Computed values

When the (001) surface of LiO2 [Pbca] (11.0 Å film) is calculated with GGA-PBEsol, the VBM depth below vacuum is 4.82 eV. When CoMn6Ge [C2/m, #12] is calculated with r²SCAN (remark: doubtful), the mean atomic volume is 12.6 Å3/atom. We ran r²SCAN on GaAl2In3P3Sb3 [Pmm2] and found that its hole effective mass (harmonic mean over directions) is 0.243 mₑ, its modulus of rigidity (Hill average) is 33.66 GPa, its polycrystalline Young's modulus (Hill) is 85.20 GPa, its energy of mixing ΔE_mix (reference states: GaAl5P3Sb3 and GaIn5P3Sb3, both in space group Pmm2) is 5.011 meV atom⁻¹, its VRH Poisson's ratio is 0.266 and its Vickers hardness (empirical model) is 5.083 GPa. When the (110) Pt5Ru3 surface [P4/mmm, #123] (7.7 Å thick film) is calculated with LDA, the WF is 5.64 eV. We ran mBEEF on a sheet of Sn2CdS3 [Imm2, #44] (1 monolayer) and found that its computed Eg^dir is 1.661 eV. We ran GGA-PBEsol on RhRuZr4 [P4/mmm, #123] and found that its enthalpy of formation is -0.49 eV atom⁻¹. When the (001) AgCs2Cl surface [Cmcm, #63] (4.9 Å thick film) is calculated with HSE, the VBM depth below vacuum is 2.42 eV. When a bismuth-for-antimony substitution (4-fold site) in Cu4Ba2GeSb3 [C222, #21] (on 1 of 9 sublattice sites) is calculated with GGA-PBEsol, the substitutional energy is 0.42 eV. We ran r²SCAN on a neutral silver antisite on the magnesium site in AgAuZrMg [F-43m, #216] (calculated in a cell of 32 atoms) and found that its mean radial shift ⟨Δr⟩ of the defect's first neighbours (negative if inward) is 0.042 angstrom and its greatest distance moved by any host atom is 0.065 angstrom. When a molybdenum-for-yttrium substitution in fergusonite yttrium niobate [C2/c, #15] (on 1 of 4 sublattice sites) is calculated with HSE (remark: doubtful: differences from other cells or methods may come from unequal k-meshes, smearings or other settings), the largest local spin magnetic moment μ_spin is 2.528 μB. When BiAgSF2 [Cmcm, #63] is calculated with r2SCAN+SOC (remark: doubtful: it includes the strain energy of another functional's geometry), the enthalpy of formation is -1.36 eV atom⁻¹. We ran HSE on Ba2Si3 [Cmcm, #63] (remark: doubtful: it includes the strain energy of another functional's geometry) and found that its enthalpy of formation is -0.41 eV atom⁻¹.